DFT results

interstitial O near the interface of amorphous Al2O3 on amorphous SiO2, 0.7 Å into the amorphous SiO2 from interface 2, bonded to 1 Al + 1 Si at charge +1, bonded to 1 Al + 1 Si at charge -2
functional: TASK
remark: one site in one model; the defect moves or rebonds away from this site; its depth differs with its charge; the same calculation in HSE06 missed its lab check
defect level (0/-1) above EV of a-Al2O3: 0.92 eV
defect level (-1/-2) above EV of a-Al2O3: 1.35 eV